[r2SCAN+rVV10] HoAuSn (110)/BP (110) stack: ideal work of separation (W_sep) = 1.85 J m-2, shortest nearest-neighbor distance across the interface = 2.45 angstrom, dipole-induced potential shift at the interface = -1.21 eV